{"formula": "α-Ga2O3", "case": "As replacing O, charge state -1, free-carrier scattering neglected, defect concentration 1 × 10²⁰ cm⁻³, directionally averaged", "xc": "r2SCAN + T-matrix and Boltzmann transport", "remark": "this method missed its lab check on dopants that give free carriers; the defect's scattering is probably a little low", "phonon thermal conductivity k_ph at 300 K for a Casimir length of 20 nm [W/mK]": 4.84, "phonon thermal conductivity k_ph at 300 K for a Casimir length of 100 nm [W/mK]": 6.71, "phonon thermal conductivity k_ph at 300 K for a Casimir length of 1000 nm [W/mK]": 9.32}
{"formula": "gaseous La(OH)2", "case": "name: dihydroxolanthanum", "xc": "ωB97M-V without VV10//ωB97X-D3(BJ)", "remark": "not checked against measurements", "mean static electronic polarisability [Å³]": 25.7}
{"formula": "SiCl2 on H-covered Ru(0001) (θ_H = 1 ML, fcc hollows)", "case": "molecular adsorbate, areal density 0.99 nm⁻²", "xc": "vdW-DF2", "remark": "a bond of the surface opens", "closest bonding distance of adsorbate Si to surface Ru [Å]": 2.39}
{"formula": "Mo(110) (clean surface)", "case": "MoCl5 adsorbed on a full inhibitor layer of tris(dimethylamino)(methyl)silane (bound by SiMe(NMe2)3 → SiC5H15N2* + C2H6N*; 1.3 per nm²), supercell area 1.54 nm², p_gas = 10 Pa", "xc": "transition-state theory on r2SCAN+rVV10", "remark": "not checked against measurements; the adsorbed precursor is ionized, so this holds only at about one per cell; with estimated vibrations", "log10 of the equilibrium site occupancy (fraction of sites) by the intact molecule at 400 °C, neglecting reactions": 0.0}
{"formula": "amorphous indium zinc oxide (In:Zn = 2:1) with self-trapped holes forming a peroxide defect of charge +2", "case": "location: within a few Å of O (VBM site), original bonds: Zn 1.90 Å, Zn 1.91 Å, Zn 1.98 Å, Zn 2.11 Å", "xc": "DFT-r2SCAN", "remark": "a learned potential made the glass; not checked against measurements, and a related check on crystals missed; one site in one model; the holes would rather be in the valence band", "charge-state transition level (2+/0) under the CBM [eV]": 1.14, "charge-state transition level (2+/0) referenced to the VBM [eV]": -0.19}
{"formula": "gaseous Zr(NMe2)2(OH)⁻", "case": "singlet, anion of: bis(dimethylamido)(hydroxo)zirconium", "xc": "PBE0-D3(BJ)//ωB97X-D3(BJ)", "electronic energy of the triplet state with respect to the singlet state [eV]": 0.43}
{"formula": "clean InP(110)", "case": "surface In atom (bonded to 3 P, and to Cl of the adsorbate; 0.4 Å below the adsorbate-free surface's top heavy atom; one of 2 alike) beside intact adsorbed HfCl4, coverage 0.68 × 10¹⁴ cm⁻²", "xc": "PBEsol ΔSCF on r2SCAN+rVV10 geometries", "remark": "its lab check passed, but had no case like this; its calibration, in a metal, may not carry over", "In 3d5/2 binding energy (referenced to the vacuum level of the adsorbate-free surface, calibrated to one measured line) [eV]": 449.16}
{"formula": "GaN", "sg": "P6_3mc", "case": "hexagonal wurtzite, uniaxial [2-1-10] tension superimposed on a constant hydrostatic tensile preload of 2 GPa, other stresses relaxed, stress and strain zeroed after preloading", "xc": "DFT-r2SCAN", "lateral strain in the [0001] direction at 15% elongation [%]": -2.5, "lateral strain in the [0001] direction at 17.5% elongation [%]": -2.9, "lateral strain in the [0001] direction at 20% elongation [%]": -3.3, "lateral strain in the [0001] direction at 22.5% elongation [%]": -3.7, "lateral strain in the [0001] direction at 25% elongation [%]": -4.1, "lateral strain in the [0001] direction at 27.5% elongation [%]": -4.6}
{"formula": "dissociation of Al(acac)(CH3)* into Al(CH3)* and acac* on Al/Sc-terminated Al3Sc(111)", "case": "acac: acetylacetonate", "xc": "harmonic transition-state theory on rev-vdW-DF2", "remark": "this method missed its lab check on barriers; DFT didn't follow the whole path", "decadic logarithm of the forward rate coefficient in s⁻¹ at 200 °C": 7.5, "decadic logarithm of the forward rate coefficient in s⁻¹ at 300 °C": 8.3, "decadic logarithm of the forward rate coefficient in s⁻¹ at 400 °C": 9.0, "common logarithm of the rate constant of the back reaction in s⁻¹ per site, at 300 °C and unit coverages": 8.2}
{"formula": "gas-phase reaction ZrBr3 → ZrBr2 + Br", "xc": "a collision-limit estimate on ωB97M-V//PBE0-D3(BJ) with Lindemann falloff", "remark": "not checked against measurements; a ground state's spin is unsure", "log10 of the upper-bound first-order rate constant (s⁻¹) at 300 °C under 100 Pa of N2": -25.3}
{"formula": "H2S adsorbed on fluorinated monoclinic HfO2(001), with 7.6 bridging F per nm²", "case": "coverage 0.95 per nm², intact", "xc": "r2SCAN+rVV10", "remark": "one of several forms of this termination; the surface is metastable, as it has a lower form", "closest bonding distance of adsorbate S to surface Hf [Å]": 2.79, "S-H(ads)···O hydrogen bond length (shortest, H···O) [Å]": 1.98, "largest S-H bond length change upon adsorption [Å]": 0.021}
{"formula": "Rh (fcc) sigma-3 (111)[1-10] symmetric tilt grain boundary containing Ru", "case": "one impurity atom per 0.75 nm²", "xc": "DFT-r2SCAN", "remark": "not checked against measurements; the host has moments that may be an artifact", "free surface segregation energy E_seg (bulk Rh substitutional reference, most stable site on either fracture surface, exothermic negative) [eV]": -0.09}
{"formula": "the gas-phase dissociative electron attachment e⁻ + AlCl(OH)2 → AlCl(OH) + OH⁻", "xc": "CCSD(T)//ωB97X-D3(BJ)", "remark": "not checked against measurements", "thermodynamic threshold (T = 0 K) [eV]": 3.74}
{"formula": "YZn12", "sg": "I4/mmm", "case": "relaxed using the r2SCAN functional", "xc": "PBEsol + Boltzmann transport with a constant relaxation time", "remark": "the same calculation in r2SCAN missed its lab check on Hall coefficients for a constant mean free path; the mean Hall coefficient's sign depends on the scattering that is assumed", "ordinary Hall coefficient R_0 at 295 K in a weak field parallel to a (negative for electron-like carriers) [×10⁻¹⁰ m³/C]": -2.02, "R_H (ordinary, B → 0, B ∥ c, T = 295 K, negative if electron-like) [×10⁻¹⁰ m³/C]": 1.07, "ordinary Hall coefficient R_0 in the weak-field limit at 295 K, averaged over directions (negative for electron-like carriers) [×10⁻¹⁰ m³/C]": -0.994}
{"formula": "bare Ir(111) slab", "case": "Cl atom (in C2H6ClSi; bonded to Si, and to Ir of the surface) of reacted SiMe2Cl2 (split into C2H6ClSi (on Ir) and Cl (on Ir)), coverage 0.98 × 10¹⁴ cm⁻²", "xc": "RPBE ΔSCF on r2SCAN+rVV10 geometries", "remark": "not checked against measurements; other products may be lower", "core-level Cl 2p3/2 binding-energy shift (relative to Cl bonded to Si in gaseous SiMe2Cl2, after adding the adsorbate-free surface's work function) [eV]": -1.59}
{"formula": "amorphous Si3N4 with 4.3 NH2 and 4.3 NH sites per square nanometer on which Mo(cht)(CO)3 has released CO to leave adsorbed Mo(cht)(CO)2", "case": "reaction Mo(cht)(CO)2* + H2 → MoH(cht)(CO)2* + H* (with that H on an atom that held the fragment), 1.16 nm² of surface per supercell", "xc": "r2SCAN+rVV10", "remark": "not checked against measurements; a lower path may exist; its edge-sharing tetrahedra may be unusually reactive; one patch of a glass that a learned potential made; the reference surface relaxed to a lower form; the slab has a lower form", "apparent activation energy relative to the separated reactants [eV]": 0.95}
{"formula": "Hf in place of one Al atom 5.8 Å below the Al-terminated RuAl(100) surface", "xc": "r2SCAN+rVV10 on rescaled rev-vdW-DF2 geometries", "remark": "the same calculation in rev-vdW-DF2 missed its lab check on pure metals", "substitution energy E_sub (Hf on the Al site, elemental solid reference states) [eV]": -0.47}
{"formula": "freestanding (0001)-oriented film of wurtzite AlN (P63mc, 4 cation layers thick)", "case": "2×2 supercell, 3 F⁻ adsorbed on the positive surface and as many H⁺ on the negative surface per 33 Å² cell", "xc": "r2SCAN+rVV10", "remark": "not checked against measurements; sensitive to the arrangement of H; the k-mesh can miss a band edge", "electron affinity from the bulk CBM at the positive polar surface [eV]": 4.46, "electron affinity of the P− face measured from the bulk E_C [eV]": -0.41}
{"formula": "C on the Se sublattice in 2D Janus MoSSe (2H, free-standing monolayer)", "xc": "r2SCAN+rVV10 + SOC", "remark": "such values missed their lab check", "charge-state transition level (0/1-) referenced to the VBM [eV]": 1.17, "charge-state transition level (0/1-) under the CBM [eV]": 0.43, "defect level ε(0/-1) with respect to the vacuum level [eV]": -4.64}
{"formula": "amorphous Al2O3 surface with an OH density of 7.2 nm⁻²", "case": "reaction Mo(CO)6 → Mo(CO)5* + CO at a full inhibitor layer of bis(dimethylamino)dimethylsilane (bound by SiMe2(NMe2)2 + H* → SiC4H12N* + C2H7N; 1.8 per nm²), supercell area 1.11 nm², p_gas = 10 Pa", "xc": "transition-state theory on HSE06-D3(BJ)//r2SCAN+rVV10", "remark": "not checked against measurements; one patch of a glass that a learned potential made; the slab has a lower form; with estimated vibrations", "Arrhenius parameter E_a for the rate constant from the adsorbed state at 250 °C [eV]": 1.55, "lg(k/s⁻¹) for the reaction starting from the adsorbed state, 250 °C": -3.3, "log10 of the rate constant of the reverse reaction in s⁻¹ at 250 °C": 6.4, "base-10 logarithm of the reactive sticking coefficient, 250 °C": -15.2}
{"formula": "amorphous InGaZnO4 (cooled at 270 K/ps)", "case": "In atom (bonded to 5 O and 1 H; to 5 O without the defect; 1.93 Å from the defect) at interstitial H (charge -1; as H on metal; nearest metals In at 1.8 Å, In at 1.9 Å, In at 2.6 Å, Zn at 3.2 Å and In at 3.6 Å)", "xc": "HSE06 on r2SCAN geometries", "remark": "such values missed their lab check, which had only other elements; a learned potential made the glass; usually not the lowest form at this charge", "¹¹⁵In quadrupolar coupling constant C_Q [MHz]": -210}
{"formula": "W_n cluster (n = 4) adsorbed on a 1T-phase PtSe2 monolayer", "case": "minimum-energy configuration found, non-reacted with the surface", "xc": "rev-vdW-DF2", "remark": "the same calculation in r2SCAN+rVV10 missed its lab check; includes a reaction with the surface; rests on an intact structure that is metastable against reacting with the surface", "E_b/n relative to isolated adatoms (positive = attractive) [eV]": -1.68, "ΔE for detaching one adatom to infinite separation on the surface [eV]": -0.54}
{"formula": "wurtzite ZnO:Ga with 4.17% cation-site substitution and 2.08% of cation sites vacant for charge compensation", "case": "no applied stress, one SQS realization with cell contents Zn45Ga2O48", "xc": "DFT-PBEsol", "remark": "not checked against measurements", "unit-cell parameter a [Å]": 3.230, "c [Å]": 5.206}
{"formula": "low-k organosilicate glass (SiCOH) with a 1:1 CH3:Si ratio (Si22C22O33H66 supercell)", "case": "one Ne atom, lowest-energy interstitial site of one cell, centre 2.65 Å from the nearest pristine host atom, shortest contact with the host Ne···H 2.66 Å", "xc": "PBE0-D3(BJ) on r2SCAN+rVV10 geometries", "remark": "not checked against measurements; the glass is a bond-switching model", "ΔE_sol (free gas → dissolved state, negative if exothermic) [eV]": -0.08}
{"formula": "amorphous In-Ga-Zn oxide (In:Ga:Zn = 4:2:3)", "case": "Zn atom (neighbours O at 1.92, 1.97 and 2.04 Å; H at 1.74 Å; nearest metal Zn at 3.02 Å; 1.74 Å from the defect) at an O vacancy holding one H (charge -1; as H on metal; the missing O was bonded to 2 In and 2 Zn; nearest metals Zn at 1.8 Å, Zn at 1.9 Å, In at 2.1 Å, In at 2.5 Å and Zn at 3.6 Å)", "xc": "DFT-r2SCAN", "remark": "not checked against measurements; a learned potential made the glass; it may ionize in a larger cell; metals trap two of the electrons, and in HSE06 such forms are almost never as stable as charge +1; without the cell's charged background, about 0.2 eV higher per unit of positive charge; with the core hole its sign may differ", "Zn 1s BE shift (initial state only) vs. mean Zn BE of the defect-free film [eV]": 0.43, "initial-state ΔBE(Zn 1s) vs. the same atom without the defect [eV]": 0.87}
{"formula": "gaseous tris(N,N'-diisopropylformamidinato)indium (In(iPr-fmd)3)", "case": "C atom (bonded to H, N and 2 C; one of 6 alike), gas phase, single molecule", "xc": "HSE06 ΔSCF on r2SCAN+rVV10 geometries", "remark": "its lab check passed, but lacked some of these elements", "C 1s BE (vs. E_vac, one-point calibration to experiment) [eV]": 290.93, "C 1s binding energy shift relative to C bonded to 4 H in gas-phase CH4 [eV]": 0.08}
{"formula": "Mo3Si", "sg": "Pm-3n", "case": "0.2 at.% excess Mo", "xc": "r2SCAN + transition-state theory with r2SCAN vibrations", "remark": "this method missed its lab check on diffusion in compounds; a lower path may exist", "activation energy for net-transport (not tracer) diffusion of Si at 300 °C [eV]": 5.61, "log₁₀ of the Si diffusivity for net mass transport (not the tracer diffusivity) in cm²/s at 100 °C": -78.7, "log₁₀ of the Si diffusivity for net mass transport (not the tracer diffusivity) in cm²/s at 300 °C": -52.3, "log₁₀ of the Si diffusivity for net mass transport (not the tracer diffusivity) in cm²/s at 400 °C": -44.9, "pre-exponential term D_0 of Si diffusion (net transport, not tracer) [cm²/s]": 0.001, "activation volume describing the pressure dependence of the net-transport, non-tracer diffusivity of Si [atomic volumes]": 0.76}
{"formula": "a-InGaZnO (In:Ga:Zn = 1:1:2)", "case": "O atom (bonded to 1 In, 1 Ga and 2 Zn at 1.81 to 2.16 Å), sample 3, generated by quenching, no defect introduced", "xc": "LAK on r2SCAN geometries", "remark": "such values missed their lab check; a learned potential made the glass", "¹⁷O quadrupolar coupling constant C_Q [MHz]": -1.58}
{"formula": "reaction Ti(N(CH3)2)2* → Ti(N(CH3)2)* + N(CH3)2* on Al-terminated γ-TiAl(110)", "xc": "optB88-vdW//rev-vdW-DF2", "remark": "this method puts whole depositions too far uphill", "Δ_rE for separately adsorbed species [eV]": 0.72}
{"formula": "Mg-Ta co-doped wurtzite AlN with 16.7% Mg and 8.33% Ta on the cation sites", "case": "(0001) film, -3% biaxial strain, one Al36Mg8Ta4N48 SQS", "xc": "DFT-r2SCAN", "remark": "not checked against measurements", "unit-cell parameter a [Å]": 3.088, "c [Å]": 5.140}
{"formula": "Si vacancy with added 3 H near the interface of HfO2/SiO2 on Si0.75Ge0.25(001) strained to Si", "case": "depth 3.1 Å in Si0.75Ge0.25 from interface 1, upper Si0.75Ge0.25(001)/SiO2 interface", "xc": "HISS", "remark": "one site in one model; the defect moves or rebonds away from this site; an unsure charge correction; not checked against measurements", "passivation energy referenced to molecular H2 (negative = exothermic, E_F at mid-gap of Si0.75Ge0.25) [eV]": 0.43}
{"formula": "gas-phase GaBr3(CO) fragmenting into GaBr2(CO) and atomic bromine", "xc": "PBE0-D3(BJ)//ωB97X-D3(BJ)", "remark": "not checked against measurements", "bond dissociation energy D_0 [eV]": 3.58}